Crystal; Space group; Case; Theory; Remark; Result
scandium-doped AlN, rocksalt phase, doping level 8.33% of cation sites; -; zero pressure, one Al44Sc4N48 SQS; r2SCAN+rVV10; -; "effective coordination number (ECN) of Al 6.0; mean bond length around Al 2.030 Å; effective coordination number (ECN) of Sc 6.0; mean bond length around Sc 2.130 Å; effective coordination number (ECN) of N 5.9; mean bond length around N 2.037 Å"
isolated neutral As–Tc diatomic system; -; lowest potential curve found, separated-atom asymptote set to zero; scalar-relativistic LDA; not checked against measurements; "interaction potential at an internuclear distance of 0.3 Å 8890.6 eV; interaction potential at an internuclear distance of 0.35 Å 5941.8 eV; interaction potential at an internuclear distance of 0.4 Å 4125.1 eV; interaction potential at an internuclear distance of 0.45 Å 2985.0 eV; interaction potential at an internuclear distance of 0.5 Å 2162.5 eV; interaction potential at an internuclear distance of 0.6 Å 1136.9 eV"
Ca-substituted perovskite SrTiO3 (5 Ca on Sr sites per 8 formula units); -; one quasi-random cell, stress-free, space group Pm; HSE06 on r2SCAN+rVV10 geometries; not checked against measurements; calculated E_gap 3.87 eV
the transition state of the gas-phase reaction Hf(CH3O)(MeCp)2(CH3) + cyclo[NHSiH2NHSiH2] → Hf(cyclo[NSiH2NHSiH2])(CH3O)(MeCp)(CH3) + MeCpH; -; "singlet path; second reactant: a molecular model of a silazane ring of two Si; surface modeled: silicon nitride; MeCpH: 1-methylcyclopentadiene"; ωB97X-D3(BJ); -; "magnitude of the imaginary wavenumber 1365 cm⁻¹; Hirshfeld charge of the first reactant fragment 0.05 e"
gas-phase DEA reaction AsOCl + e⁻ → AsO + Cl⁻; -; -; PBE0-D3(BJ)//ωB97X-D3(BJ); not checked against measurements; 0 K thermochemical threshold energy -0.04 eV
amorphous InGaZnO4 of low density (4.75 g/cm³); -; "In atom (bonded to 5 O; 3.56 Å from the defect) at an O vacancy holding one H (charge +1; as H on metal; the missing O was bonded to 1 In and 3 Zn; nearest metals Zn at 1.9 Å, In at 1.9 Å, Zn at 2.0 Å, Zn at 3.1 Å and Zn at 3.2 Å)"; r²SCAN; "such values missed their lab check, which had only other elements; a learned potential made the glass; the sign means little, as η is near 1"; "¹¹⁵In quadrupole coupling C_Q (eQV_zz/h) 242 MHz; EFG asymmetry parameter η 0.91"
reaction MoH(Cp)* → Mo(Cp)* + H* on Mo(111); -; -; harmonic transition-state theory on r2SCAN+rVV10//rev-vdW-DF2; the same calculation in rev-vdW-DF2 missed its lab check on barriers; "log10 of the rate constant of the forward reaction in s⁻¹ at 200 °C 11.7; log10 of the rate constant of the forward reaction in s⁻¹ at 300 °C 12.0; log10 of the rate constant of the forward reaction in s⁻¹ at 400 °C 12.1; log10 of the site-normalized backward rate constant in s⁻¹ at unit coverages, 300 °C 10.1"
unsupported (112) nanosheet comprising 8 cationic layers of t-HfO2 (P42/nmc); -; 3 O removed from each face of the 36 Å² slab cell with 2 F added for each one, indexed using cell edges of 3.6, 3.6 and 5.2 Å; r2SCAN on r2SCAN+rVV10 geometries; "not checked against measurements; the film left that phase as it relaxed, and what it became depends on the search"; "excess energy normalised to surface area, averaged over both sides, taking the crystal and free HF and H2O at 0 K as zero -1.379 J/m²; ΔE vs. bulk m-phase (P21/c) and free HF and H2O at 0 K -243.7 meV per cation; reaction energy relative to the bare film per O replaced by 2 F, consuming HF and releasing H2O (negative if favorable) -2.431 eV; abs. face-to-face vacuum-level offset 0.01 eV"
clean Ge(001)-2×1; -; "reaction SiCl2(g) → SiCl2* (addition to dangling bonds; the Si atom bridges the two sites) at the two atoms of one dimer (bare Ge and bare Ge), 2.56 nm² cell"; r2SCAN+rVV10; not checked against measurements; reaction energy from separated reactants to product -2.24 eV
diamond cubic elemental silicon; Fd-3m; germanium-zinc pair (GeSi–ZnSi), charge -1, spin 1/2, about Cs symmetry, nucleus: Si with 4 Si at 2.35 to 2.36 Å, 5.95 Å from the atom with the most spin, mean of 2 alike; HSE06; "sensitive to the k-mesh; the isotropic part lacks core polarization"; "smallest-magnitude principal value of the ²⁹Si hyperfine tensor -8.86 MHz; ²⁹Si A-tensor principal component of second-largest magnitude -9.30 MHz; ²⁹Si principal hyperfine coupling constant of largest magnitude -21.0 MHz"
S segregated to the Σ75 (3 -4 0)/(2 -11 10) asymmetric grain boundary (52.2°) in fcc Ir; -; lowest arrangement found, 3.61 solute atoms per nm²; PBEsol + Landauer transport; "the same calculation in r2SCAN missed its lab check on pure metals' clean boundaries; the solute changed the boundary's structure"; "ΔRA relative to the clean boundary 0.106 fΩ m²; RA 0.678 fΩ m²; mean electron reflectivity seen from the (3 -4 0) grain 58.4 %; mean electron reflectivity seen from the (2 -11 10) grain 57.8 %; area-normalized Landauer conductance 0.8567 ×10¹⁵ S/m²"
solid C3H9B (SMILES CB(C)C); -; molecular crystal, space group C2/c, 4 formula units per primitive cell; rev-vdW-DF2; "this method missed its lab check on differences between like compounds; the volume may be wrong, to judge by measurements"; zero-point energy change on sublimation -2.8 kJ/mol
HCOOH* on CO-precovered Ru(0001), 9.8 CO nm⁻²; -; cell cross-section 1.02 nm^2; rev-vdW-DF2; -; "net adsorbate charge (Bader partitioning of the electron density) 0.08 e; adsorption-induced work function change -0.48 eV; ω_max of the adsorbate (harmonic) 3297 cm⁻¹"
a single W adatom on Rh(100); -; -; RPBE; "the same calculation in r2SCAN+rVV10 missed its lab check on barriers; the adatom is metastable, as it's lower once it enters or rearranges the surface"; "lowest hopping diffusion barrier 1.525 eV; exchange diffusion barrier with a surface atom 0.659 eV"
HfZrO4 (hafnium zirconate); Pc; yttrium-hydrogen pair (Y_{Hf}–H_{i}), polar orthorhombic phase, Hf and Zr in alternate (001) planes, charge 0, C1 symmetry, local vibrational mode: the 2nd highest of 2, a bend or wag of H across its bond to O; HSE06 at r2SCAN's lattice; -; wave number within the harmonic approximation 974 cm⁻¹
CH3C(CH3)O(ads) → CH3CCH3(ads) + O(ads) on Al-terminated Al3Ti(110); -; -; r2SCAN+rVV10//rev-vdW-DF2; the same calculation in rev-vdW-DF2 missed its lab check; "barrier height from the adsorbed reactant to the transition state 0.21 eV; ETS relative to the gas-phase reactant -1.01 eV"
α-cristobalite SiO2(101) with 4.9 single silanols per nm²; -; B atom (bonded to 3 F, and to O of the surface) of intact adsorbed BF3, coverage 0.61 per nm²; PBEsol ΔSCF on r2SCAN+rVV10 geometries; its lab check passed, but had no case like this; EB(B 1s) (adsorbate-free surface E_vac = 0, calibrated to one experimental line) 200.53 eV
initially unpassivated gold (100) surface with bromine adsorbed to an areal density of 0.7 atoms/nm²; -; reaction HBr(g) → Br(surface) + 1/2 H2(g), 1.34 nm^2 surface supercell; r2SCAN+rVV10; this method missed its lab check; ΔEr averaged over coverage from 0 to this value -1.02 eV
the gas-phase dissociation In(OMe) → In + OCH3; -; -; CCSD(T)//ωB97X-D3(BJ); not checked against measurements; BDE(0 K) 3.47 eV
gas-phase dissociative ionization e⁻ + SiCl3(StBu) → SiCl2(StBu) + Cl⁺ + 2 e⁻; -; -; ωB97M-V//ωB97X-D3(BJ); not checked against measurements; 0 K thermochemical threshold energy 17.67 eV
amorphous multicomponent oxide with In, Ga and Zn cations in a mole ratio of 1:3:2; -; "Zn atom (bonded to 4 O; 3.87 Å from the defect) at an O vacancy (charge +2; the missing O was bonded to 1 Ga and 2 Zn; nearest metals Zn at 2.4 Å, Zn at 2.6 Å, Ga at 2.8 Å, Ga at 3.4 Å and Ga at 3.4 Å)"; LAK on r2SCAN geometries; "such values missed their lab check; a learned potential made the glass"; ⁶⁷Zn NMR quadrupolar coupling parameter C_Q 14.8 MHz
initially unpassivated platinum (111) surface with oxygen adsorbed to an areal density of 3.7 atoms/nm²; -; 0.80 nm^2 surface supercell; r2SCAN+rVV10; r2SCAN+rVV10's magnetism here may be an artefact; "mean net atomic charge (Bader) before modification, surface Pt that gains 1 added O neighbours -0.05 e; mean QTAIM (Bader) atomic charge of surface Pt in the modified surface, 1 added O attached 0.24 e; initial mean bond distance to back-bonded Pt neighbours, intact bonds, for surface Pt that takes up 1 added O 2.782 Å; average length of the unbroken Pt–Pt back bonds after surface modification, for surface Pt atoms with 1 added O attached 2.793 Å"
Cu native-oxide surrogate, Cu2O(100) with 5.6 bridging OH per square nanometer; -; "reaction Ru(EtCp)2 → C14H17Ru* + H* (by C-H scission; Ru(EtCp)2 = bis(ethylcyclopentadienyl)ruthenium) at a full inhibitor layer of acetic acid (bound by AcOH + OH* → C2H3O2* + H2O; 5.6 per nm²), simulation cell cross-section 1.43 nm²"; optB88-vdW//r2SCAN+rVV10; "not checked against measurements; a higher saddle may lie on the way; other bonds change too"; "saddle-point energy relative to the isolated reactants 2.31 eV; ΔE‡ (from the adsorbed state) 3.12 eV; transition-state energy difference between the inhibited and uninhibited surfaces (inhibited − uninhibited, each at its best site) 1.82 eV"
the gas-phase dissociation HfCpH3 → HfH3 + Cp; -; -; B2GP-PLYP-D3(BJ)//ωB97X-D3(BJ); not checked against measurements; BDE(0 K) 5.12 eV
gaseous Rh(PH3)⁺; -; triplet, cation of: (phosphine)rhodium; ωB97X-D3(BJ); -; "ZPE 0.754 eV; smallest harmonic wavenumber 312 cm⁻¹; highest harmonic vibrational frequency 2547 cm⁻¹"
isolated neutral Te–Tl diatomic system; -; lowest potential curve found, separated-atom asymptote set to zero; scalar-relativistic PBE0; "not checked against measurements; lacks spin-orbit coupling, which matters here"; "interaction potential at an internuclear distance of 1.2 Å 149.1 eV; interaction potential at an internuclear distance of 1.3 Å 96.61 eV; interaction potential at an internuclear distance of 1.4 Å 62.99 eV; interaction potential at an internuclear distance of 1.5 Å 41.07 eV; interaction potential at an internuclear distance of 1.6 Å 26.55 eV; interaction potential at an internuclear distance of 1.8 Å 10.22 eV"
HCO adsorbed on Si-terminated tetragonal WSi2(112); -; -; rev-vdW-DF2; -; "net adsorbate charge (Bader partitioning of the electron density) -1.93 e; ΔΦ (after minus before adsorption) at one adsorbate per 1.24 nm² -0.06 eV; ω_max of the adsorbate (harmonic) 2922 cm⁻¹"
otherwise H-passivated 4H-SiC(11-20); -; "reaction SiH2(g) → SiH2* (addition to dangling bonds; one Si atom bonds to the bare site) at a bare Si atom, neighbouring C capped by H, 1.07 nm² simulation cell"; r2SCAN+rVV10; a structure isn't fully relaxed; difference in zero-point energy between the product and the separated reactants (product minus reactants) 0.12 eV
gaseous C2HF3; -; name: trifluoroethylene; ωB97X-D3(BJ); -; "lowest Hirshfeld (stockholder) charge at any one fluorine centre -0.07 e; maximum Hirshfeld atomic charge q_max(F) -0.05 e; net charge on the CH group from Hirshfeld population analysis 0.06 e; partial charge (Hirshfeld) of the C not bound to any H 0.12 e"
bare (100)-oriented copper surface; -; ordered monolayer of the amine C4H11N (R-NH2 → RNH2*, R = butyl), coverage 3.94 molecules nm⁻², 1 per surface cell; optB88-vdW on rev-vdW-DF2 geometries; "not checked against measurements; noisy by about 0.05 eV"; bare-surface work function Φ0 4.82 eV
zinc-blende gallium monoarsenide; F-43m; nickel dopant on a gallium site (NiGa), M_tot = 2 μ_B at q = -1, M_tot = 1 μ_B at q = -2; DD-r2SCAN; such values missed their lab check; "vertical photoionisation energy for electron release from charge state -2 0.16 eV; Eem^vert (h⁺ capture, initial q = -2) 1.19 eV"
amorphous In-Ga-Zn oxide (In:Ga:Zn = 4:2:3); -; "O atom (bonded to 2 In and 1 Zn; 2.98 Å from the defect) at interstitial H (charge +1; as a hydroxyl; nearest metals Zn at 2.4 Å, In at 2.5 Å, Zn at 2.6 Å, In at 2.7 Å and Ga at 3.0 Å)"; r²SCAN; "such values missed their lab check; a learned potential made the glass"; "electric quadrupole coupling constant C_Q of the O-17 nucleus 4.12 MHz; EFG asymmetry parameter η 0.26"